Relaxed structures from a DFT study of TaF5 adsorbed on Si-terminated TaSi2(10-12) precovered with 6.5 I per nm²

They can include metastable forms and reference structures, such as a clean host or a free molecule. Learned potentials proposed many of the starting structures, and made any amorphous part.

A slab (F5I10Si60Ta28), relaxed in rev-vdW-DF2 with the first 45 atoms held:
103
Lattice="14.3049 0 0 -4.6427 10.6756 0 0 0 27.5" pbc="T T F"
Si 10.787 1.638 6
Si 6.519 2.264 6.038
Si -0.298 5.197 6
Si 9.74 5.822 6.038
Si 2.923 8.755 6
Si -1.344 9.381 6.038
Si 13.721 0.529 6.488
Si 2.636 4.087 6.488
Si 5.857 7.646 6.488
Ta 8.317 0.564 6.88
Si 4.068 1.101 6.86
Ta 11.538 4.123 6.88
Si 7.289 4.66 6.86
Ta 0.454 7.681 6.88
Si 10.509 8.218 6.86
Ta 0.257 3.004 7.31
Ta 3.478 6.563 7.31
Ta 6.698 10.121 7.31
Ta 1.67 0.107 7.74
Ta 4.891 3.665 7.74
Ta 8.112 7.224 7.74
Si 9.069 3.049 7.759
Si -2.015 6.607 7.759
Si 1.205 10.166 7.759
Si 12.182 1.921 8.132
Si 1.098 5.48 8.132
Si 4.319 9.038 8.132
Si 6.761 2.045 8.581
Si 2.493 2.671 8.62
Si 9.981 5.604 8.581
Si 5.714 6.229 8.62
Si -1.103 9.162 8.581
Si 8.935 9.788 8.62
Si 9.695 0.936 9.069
Si -1.389 4.494 9.069
Si 1.831 8.053 9.069
Si 0.042 1.508 9.442
Si 3.263 5.067 9.442
Si 6.483 8.625 9.442
Ta 4.291 0.971 9.461
Ta 7.512 4.53 9.461
Ta 10.733 8.088 9.461
Ta 10.536 3.411 9.891
Ta -0.548 6.97 9.891
Ta 2.672 10.528 9.891
Ta 11.96 0.528 10.288
Si 5.053 3.437 10.313
Ta 0.869 4.085 10.275
Si 8.275 7.028 10.304
Ta 4.078 7.644 10.281
Si -2.819 10.555 10.323
Si 8.185 2.308 10.68
Si 11.414 5.878 10.685
Si 0.313 9.434 10.695
Si 12.784 3.082 11.136
Si 1.68 6.65 11.14
Si 4.928 10.172 11.142
Si 2.647 2.427 11.222
Si 5.795 5.961 11.174
Si 9.112 9.594 11.288
Si 8.959 4.848 11.682
Si -2.185 8.46 11.723
Si 5.666 1.319 11.758
Ta 0.262 1.413 11.996
Ta 3.44 4.963 11.973
Ta 6.702 8.521 12.096
Si 10.41 1.882 12.174
Si -0.692 5.445 12.203
Si 2.561 8.999 12.182
Ta 3.297 0.231 12.407
Ta 6.537 3.755 12.429
Ta 9.743 7.343 12.382
Ta 7.955 0.834 12.806
Ta 11.174 4.401 12.809
Ta 0.067 7.951 12.825
Si 12.254 0.471 12.921
Si 1.122 3.938 12.888
Si 7.361 6.146 12.936
Si 4.339 7.486 12.952
Si 4.162 2.798 13.092
Si -3.678 9.854 13.296
Si 8.837 3.144 13.517
Si -2.304 6.736 13.531
Si 0.978 10.236 13.519
Si -1.114 3.003 13.746
Si 2.055 6.459 13.69
Si 5.431 10.307 13.769
I 8.065 7.78 14.74
I 3.175 1.565 15.065
I 6.049 4.409 15.202
I 6.942 0.447 15.512
I 10.045 4.142 15.518
I -0.98 7.589 15.535
I -3.997 9.989 15.893
I -0.671 2.932 16.238
I 2.285 5.546 16.187
I 6.076 10.617 16.232
F 4.881 7.537 16.26
F 2.832 8.609 17.614
Ta 4.095 7.239 17.967
F 5.127 5.653 18.103
F 5.213 8.275 19.031
F 2.915 6.523 19.249

A slab (F5I10Si60Ta28), relaxed in rev-vdW-DF2 with the first 45 atoms held:
103
Lattice="14.3049 0 0 -4.6427 10.6756 0 0 0 27.5" pbc="T T F"
Si 10.787 1.638 6
Si 6.519 2.264 6.038
Si -0.298 5.197 6
Si 9.74 5.822 6.038
Si 2.923 8.755 6
Si -1.344 9.381 6.038
Si 13.721 0.529 6.488
Si 2.636 4.087 6.488
Si 5.857 7.646 6.488
Ta 8.317 0.564 6.88
Si 4.068 1.101 6.86
Ta 11.538 4.123 6.88
Si 7.289 4.66 6.86
Ta 0.454 7.681 6.88
Si 10.509 8.218 6.86
Ta 0.257 3.004 7.31
Ta 3.478 6.563 7.31
Ta 6.698 10.121 7.31
Ta 1.67 0.107 7.74
Ta 4.891 3.665 7.74
Ta 8.112 7.224 7.74
Si 9.069 3.049 7.759
Si -2.015 6.607 7.759
Si 1.205 10.166 7.759
Si 12.182 1.921 8.132
Si 1.098 5.48 8.132
Si 4.319 9.038 8.132
Si 6.761 2.045 8.581
Si 2.493 2.671 8.62
Si 9.981 5.604 8.581
Si 5.714 6.229 8.62
Si -1.103 9.162 8.581
Si 8.935 9.788 8.62
Si 9.695 0.936 9.069
Si -1.389 4.494 9.069
Si 1.831 8.053 9.069
Si 0.042 1.508 9.442
Si 3.263 5.067 9.442
Si 6.483 8.625 9.442
Ta 4.291 0.971 9.461
Ta 7.512 4.53 9.461
Ta 10.733 8.088 9.461
Ta 10.536 3.411 9.891
Ta -0.548 6.97 9.891
Ta 2.672 10.528 9.891
Ta 11.953 0.525 10.296
Si 5.05 3.464 10.326
Ta 0.857 4.086 10.275
Si 8.24 6.997 10.314
Si -2.802 10.586 10.292
Ta 4.089 7.664 10.35
Si 8.178 2.295 10.723
Si 11.382 5.872 10.685
Si 0.279 9.431 10.658
Si 2.701 2.457 11.139
Si 12.789 3.067 11.134
Si 4.933 10.258 11.13
Si 1.709 6.659 11.226
Si 9.108 9.547 11.17
Si 5.844 6.035 11.352
Si 8.889 4.915 11.723
Si -2.179 8.431 11.691
Si 5.732 1.298 11.79
Ta 3.429 4.918 11.988
Ta 6.768 8.56 11.951
Ta 0.319 1.45 12.08
Si -0.747 5.463 12.126
Si 2.323 9.064 12.104
Si 10.428 1.893 12.158
Ta 3.314 0.238 12.355
Ta 6.547 3.756 12.419
Ta 9.725 7.356 12.376
Ta 11.149 4.394 12.814
Ta 0.016 7.989 12.8
Si 12.318 0.442 12.892
Ta 8.042 0.771 12.917
Si 1.011 3.958 12.882
Si 4.457 8.577 13.007
Si -3.687 9.819 13.01
Si 4.163 2.732 13.098
Si 7.392 6.323 13.294
Si 8.823 3.174 13.48
Si -2.303 6.714 13.515
Si 0.876 10.319 13.698
Si -1.259 2.893 13.754
Si 1.345 6.064 13.952
Si 5.686 10.398 13.972
I 3.958 6.377 14.44
I 2.042 1.434 14.653
I 9.472 8.784 15.013
F 7.791 0.766 15.074
I 5.65 3.175 15.21
I 10.062 4.021 15.513
I -1.243 7.927 15.501
F 2.682 9.002 15.677
I 7.162 6.418 15.894
I 13.214 2.127 16.202
Ta 1.721 10.519 16.301
I 1.194 5.196 16.381
I 5.856 10.076 16.438
F 4.566 0.416 16.499
F 7.151 1.098 17.456
F 1.256 9.301 17.661

A slab (F5I10Si60Ta28), relaxed in rev-vdW-DF2 with the first 45 atoms held:
103
Lattice="14.3049 0 0 -4.6427 10.6756 0 0 0 27.5" pbc="T T F"
Si 10.787 1.638 6
Si 6.519 2.264 6.038
Si -0.298 5.197 6
Si 9.74 5.822 6.038
Si 2.923 8.755 6
Si -1.344 9.381 6.038
Si 13.721 0.529 6.488
Si 2.636 4.087 6.488
Si 5.857 7.646 6.488
Ta 8.317 0.564 6.88
Si 4.068 1.101 6.86
Ta 11.538 4.123 6.88
Si 7.289 4.66 6.86
Ta 0.454 7.681 6.88
Si 10.509 8.218 6.86
Ta 0.257 3.004 7.31
Ta 3.478 6.563 7.31
Ta 6.698 10.121 7.31
Ta 1.67 0.107 7.74
Ta 4.891 3.665 7.74
Ta 8.112 7.224 7.74
Si 9.069 3.049 7.759
Si -2.015 6.607 7.759
Si 1.205 10.166 7.759
Si 12.182 1.921 8.132
Si 1.098 5.48 8.132
Si 4.319 9.038 8.132
Si 6.761 2.045 8.581
Si 2.493 2.671 8.62
Si 9.981 5.604 8.581
Si 5.714 6.229 8.62
Si -1.103 9.162 8.581
Si 8.935 9.788 8.62
Si 9.695 0.936 9.069
Si -1.389 4.494 9.069
Si 1.831 8.053 9.069
Si 0.042 1.508 9.442
Si 3.263 5.067 9.442
Si 6.483 8.625 9.442
Ta 4.291 0.971 9.461
Ta 7.512 4.53 9.461
Ta 10.733 8.088 9.461
Ta 10.536 3.411 9.891
Ta -0.548 6.97 9.891
Ta 2.672 10.528 9.891
Ta 11.954 0.533 10.289
Ta 0.866 4.087 10.273
Si 8.266 6.981 10.312
Ta 4.091 7.667 10.349
Si -2.796 10.591 10.299
Si 5.068 3.464 10.357
Si 8.189 2.31 10.73
Si 11.395 5.863 10.681
Si 0.275 9.437 10.679
Si 12.782 3.107 11.139
Si 4.939 10.275 11.12
Si 2.705 2.484 11.246
Si 9.139 9.571 11.188
Si 5.863 6.002 11.294
Si 1.708 6.691 11.252
Si -2.178 8.523 11.693
Si 5.743 1.321 11.82
Si 8.93 4.891 11.773
Ta 6.776 8.581 11.929
Ta 0.277 1.448 11.953
Ta 3.445 4.971 12.012
Si 10.416 1.91 12.141
Si -0.712 5.442 12.147
Si 2.321 9.096 12.128
Ta 9.808 7.371 12.34
Ta 3.339 0.275 12.374
Ta 6.647 3.753 12.436
Ta 11.209 4.445 12.85
Si 12.307 0.414 12.867
Ta 8.072 0.795 12.933
Si 1.064 3.84 12.889
Ta 0.007 8.037 12.89
Si 4.455 8.531 12.954
Si 7.471 6.398 13.085
Si -3.665 9.941 13.072
Si 4.255 2.826 13.157
Si -2.199 6.768 13.535
Si 13.02 2.702 13.732
Si 0.92 10.378 13.732
Si 9.063 3.102 13.788
Si 1.299 6.004 13.894
Si 5.73 10.274 13.984
I 3.918 6.475 14.491
F 7.843 0.484 15.008
I 2.988 1.596 15.027
I 9.757 8.637 15.061
I 7.011 4.972 15.168
I 11.527 5.348 15.621
I -0.557 8.575 15.716
I 13.461 1.814 16.078
F 2.546 8.857 16.066
F 5.914 1.7 16.27
I 9.592 2.556 16.265
I 1.131 5.1 16.301
I 6.079 9.34 16.279
Ta 1.714 10.534 16.428
F 7.792 0.21 17.59
F 0.576 10.337 17.918

A slab (F5I10Si60Ta28), relaxed in rev-vdW-DF2 with the first 45 atoms held:
103
Lattice="14.3049 0 0 -4.6427 10.6756 0 0 0 27.5" pbc="T T F"
Si 10.787 1.638 6
Si 6.519 2.264 6.038
Si -0.298 5.197 6
Si 9.74 5.822 6.038
Si 2.923 8.755 6
Si -1.344 9.381 6.038
Si 13.721 0.529 6.488
Si 2.636 4.087 6.488
Si 5.857 7.646 6.488
Ta 8.317 0.564 6.88
Si 4.068 1.101 6.86
Ta 11.538 4.123 6.88
Si 7.289 4.66 6.86
Ta 0.454 7.681 6.88
Si 10.509 8.218 6.86
Ta 0.257 3.004 7.31
Ta 3.478 6.563 7.31
Ta 6.698 10.121 7.31
Ta 1.67 0.107 7.74
Ta 4.891 3.665 7.74
Ta 8.112 7.224 7.74
Si 9.069 3.049 7.759
Si -2.015 6.607 7.759
Si 1.205 10.166 7.759
Si 12.182 1.921 8.132
Si 1.098 5.48 8.132
Si 4.319 9.038 8.132
Si 6.761 2.045 8.581
Si 2.493 2.671 8.62
Si 9.981 5.604 8.581
Si 5.714 6.229 8.62
Si -1.103 9.162 8.581
Si 8.935 9.788 8.62
Si 9.695 0.936 9.069
Si -1.389 4.494 9.069
Si 1.831 8.053 9.069
Si 0.042 1.508 9.442
Si 3.263 5.067 9.442
Si 6.483 8.625 9.442
Ta 4.291 0.971 9.461
Ta 7.512 4.53 9.461
Ta 10.733 8.088 9.461
Ta 10.536 3.411 9.891
Ta -0.548 6.97 9.891
Ta 2.672 10.528 9.891
Ta 11.952 0.525 10.274
Si 5.054 3.47 10.305
Ta 0.857 4.086 10.277
Si 8.266 6.996 10.324
Ta 4.096 7.646 10.289
Si -2.811 10.552 10.312
Si 8.195 2.319 10.683
Si 11.399 5.875 10.699
Si 0.32 9.426 10.68
Si 12.765 3.093 11.14
Si 1.707 6.613 11.143
Si 4.92 10.198 11.136
Si 2.577 2.405 11.173
Si 9.088 9.543 11.22
Si 5.893 6.034 11.285
Si 5.737 1.295 11.679
Si 8.903 4.9 11.726
Si -2.195 8.437 11.757
Ta 0.22 1.405 11.97
Ta 6.701 8.529 11.998
Ta 3.48 4.964 12.097
Si 10.389 1.889 12.2
Si -0.654 5.442 12.196
Si 2.544 8.999 12.176
Ta 3.312 0.204 12.424
Ta 6.528 3.785 12.38
Ta 9.739 7.35 12.408
Ta 7.951 0.844 12.806
Ta 11.155 4.393 12.833
Ta 0.091 7.96 12.808
Si 12.196 0.372 12.881
Si 4.14 2.593 12.94
Si 1.117 3.908 12.942
Si 4.381 7.582 12.921
Si -3.701 9.913 13.088
Si 7.41 6.295 13.295
Si 8.782 3.175 13.541
Si -2.241 6.684 13.528
Si 0.97 10.271 13.511
Si -1.21 2.843 13.679
Si 5.309 10.1 13.745
Si 2.193 6.729 13.771
I 4.862 4.249 14.728
I 9.597 8.691 15.059
I 2.811 0.965 15.193
I 6.815 0.586 15.518
I 10.107 4.011 15.538
I -0.969 7.69 15.505
I 7.121 6.413 15.902
F 0.466 4.7 15.955
I 13.35 1.849 16.151
I 2.872 6.989 16.23
I 5.724 9.991 16.238
F -1.646 4.888 17.546
F 1.778 3.27 17.748
Ta 0.106 4.163 17.748
F 0.706 5.629 18.726
F -0.502 3.038 19.129

A slab (F5I10Si60Ta28), relaxed in rev-vdW-DF2 with the first 45 atoms held:
103
Lattice="14.3049 0 0 -4.6427 10.6756 0 0 0 27.5" pbc="T T F"
Si 10.787 1.638 6
Si 6.519 2.264 6.038
Si -0.298 5.197 6
Si 9.74 5.822 6.038
Si 2.923 8.755 6
Si -1.344 9.381 6.038
Si 13.721 0.529 6.488
Si 2.636 4.087 6.488
Si 5.857 7.646 6.488
Ta 8.317 0.564 6.88
Si 4.068 1.101 6.86
Ta 11.538 4.123 6.88
Si 7.289 4.66 6.86
Ta 0.454 7.681 6.88
Si 10.509 8.218 6.86
Ta 0.257 3.004 7.31
Ta 3.478 6.563 7.31
Ta 6.698 10.121 7.31
Ta 1.67 0.107 7.74
Ta 4.891 3.665 7.74
Ta 8.112 7.224 7.74
Si 9.069 3.049 7.759
Si -2.015 6.607 7.759
Si 1.205 10.166 7.759
Si 12.182 1.921 8.132
Si 1.098 5.48 8.132
Si 4.319 9.038 8.132
Si 6.761 2.045 8.581
Si 2.493 2.671 8.62
Si 9.982 5.604 8.581
Si 5.714 6.229 8.62
Si -1.103 9.162 8.581
Si 8.935 9.788 8.62
Si 9.695 0.936 9.069
Si -1.389 4.494 9.069
Si 1.831 8.053 9.069
Si 0.042 1.508 9.442
Si 3.263 5.067 9.442
Si 6.483 8.625 9.442
Ta 4.291 0.971 9.461
Ta 7.512 4.53 9.461
Ta 10.733 8.088 9.461
Ta 10.536 3.411 9.891
Ta -0.548 6.97 9.891
Ta 2.672 10.528 9.891
Ta 11.955 0.53 10.277
Si 5.057 3.467 10.304
Ta 0.859 4.088 10.275
Si 8.261 6.992 10.324
Ta 4.094 7.643 10.3
Si -2.812 10.557 10.319
Si 8.195 2.316 10.684
Si 11.398 5.878 10.689
Si 0.319 9.423 10.684
Si 12.767 3.093 11.141
Si 1.707 6.615 11.146
Si 4.92 10.198 11.14
Si 2.574 2.4 11.173
Si 9.082 9.542 11.228
Si 5.892 6.034 11.276
Si 5.739 1.282 11.688
Si 8.907 4.896 11.706
Si -2.201 8.438 11.758
Ta 0.218 1.411 11.982
Ta 6.699 8.527 12.007
Ta 3.486 4.957 12.083
Si 10.391 1.889 12.213
Si -0.664 5.427 12.191
Si 2.537 9.007 12.166
Ta 3.313 0.199 12.443
Ta 6.532 3.788 12.381
Ta 9.733 7.345 12.41
Ta 7.955 0.842 12.814
Ta 11.155 4.396 12.807
Ta 0.085 7.944 12.806
Si 12.225 0.404 12.894
Si 4.147 2.591 12.931
Si 1.128 3.924 12.926
Si 4.363 7.604 12.95
Si -3.707 9.913 13.096
Si 7.401 6.28 13.263
Si 8.78 3.188 13.542
Si -2.249 6.679 13.508
Si 0.972 10.245 13.53
Si -1.125 2.977 13.738
Si 2.18 6.686 13.776
Si 5.379 10.189 13.752
I 4.892 4.21 14.728
I 9.618 8.682 15.076
I 2.824 0.895 15.224
I 6.858 0.499 15.523
I 10.086 4.121 15.5
I -0.961 7.554 15.521
I 6.917 6.625 16.015
I -0.631 2.661 16.2
I 5.938 10.34 16.227
I 2.615 6.569 16.289
F 7.291 3.388 17.154
F 5.13 4.546 18.069
F 8.826 5.104 18.447
Ta 6.974 4.713 18.483
F 6.634 6.396 19.256
F 6.98 3.642 19.996

A slab (I10Si60Ta27), relaxed in rev-vdW-DF2 with the first 45 atoms held:
97
Lattice="14.3049 0 0 -4.6427 10.6756 0 0 0 27.5" pbc="T T F"
Si 10.787 1.638 6
Si 6.519 2.264 6.038
Si -0.298 5.197 6
Si 9.74 5.822 6.038
Si 2.923 8.755 6
Si -1.344 9.381 6.038
Si 13.721 0.529 6.488
Si 2.636 4.087 6.488
Si 5.857 7.646 6.488
Ta 8.317 0.564 6.88
Si 4.068 1.101 6.86
Ta 11.538 4.123 6.88
Si 7.289 4.66 6.86
Ta 0.454 7.681 6.88
Si 10.509 8.218 6.86
Ta 0.257 3.004 7.31
Ta 3.478 6.563 7.31
Ta 6.698 10.121 7.31
Ta 1.67 0.107 7.74
Ta 4.891 3.665 7.74
Ta 8.112 7.224 7.74
Si 9.069 3.049 7.759
Si -2.015 6.607 7.759
Si 1.205 10.166 7.759
Si 12.182 1.921 8.132
Si 1.098 5.48 8.132
Si 4.319 9.038 8.132
Si 6.761 2.045 8.581
Si 2.493 2.671 8.62
Si 9.981 5.604 8.581
Si 5.714 6.229 8.62
Si -1.103 9.162 8.581
Si 8.935 9.788 8.62
Si 9.695 0.936 9.069
Si -1.389 4.494 9.069
Si 1.831 8.053 9.069
Si 0.042 1.508 9.442
Si 3.263 5.067 9.442
Si 6.483 8.625 9.442
Ta 4.291 0.971 9.461
Ta 7.512 4.53 9.461
Ta 10.733 8.088 9.461
Ta 10.536 3.411 9.891
Ta -0.548 6.97 9.891
Ta 2.672 10.528 9.891
Ta 11.955 0.527 10.276
Si 5.057 3.467 10.298
Ta 0.858 4.087 10.276
Si 8.263 6.999 10.322
Ta 4.096 7.643 10.299
Si -2.811 10.556 10.318
Si 8.196 2.318 10.683
Si 11.396 5.877 10.691
Si 0.319 9.423 10.684
Si 12.765 3.092 11.142
Si 1.706 6.614 11.146
Si 4.919 10.197 11.138
Si 2.573 2.401 11.171
Si 9.088 9.547 11.224
Si 5.891 6.039 11.297
Si 5.742 1.284 11.681
Si 8.901 4.902 11.717
Si -2.197 8.439 11.758
Ta 0.219 1.411 11.98
Ta 6.705 8.533 11.997
Ta 3.485 4.956 12.084
Si 10.396 1.885 12.209
Si -0.662 5.428 12.191
Si 2.54 9.004 12.163
Ta 3.315 0.199 12.441
Ta 6.528 3.78 12.37
Ta 9.735 7.349 12.406
Ta 7.956 0.837 12.811
Ta 11.152 4.392 12.814
Ta 0.087 7.943 12.811
Si 12.222 0.397 12.894
Si 4.149 2.587 12.923
Si 1.125 3.92 12.926
Si 4.373 7.606 12.949
Si -3.7 9.915 13.094
Si 7.406 6.296 13.292
Si 8.778 3.179 13.527
Si -2.252 6.677 13.506
Si 0.974 10.25 13.522
Si -1.125 2.967 13.733
Si 5.367 10.162 13.744
Si 2.182 6.682 13.77
I 4.89 4.184 14.735
I 9.606 8.69 15.065
I 2.824 0.858 15.233
I 6.873 0.511 15.531
I 10.1 4.04 15.528
I -0.96 7.552 15.522
I 7.031 6.483 15.888
I -0.625 2.63 16.2
I 5.918 10.231 16.228
I 2.629 6.581 16.299
